First-principles data

1. peroxy linkage formed by self-trapped holes (charge state +2) in an amorphous oxide of In and Zn in the atomic ratio 5:1, in the few-Å vicinity of a VBM O atom, initially threefold coordinated (Zn 1.87 Å, Zn 1.88 Å, In 2.07 Å): DFT (r2SCAN) (remark: a learned potential made the glass; not checked against measurements, and a related check on crystals missed; one site in one model; the holes would rather be in the valence band) (2+/0) CTL below the CBM 0.99 eV, (2+/0) CTL above the VBM -0.10 eV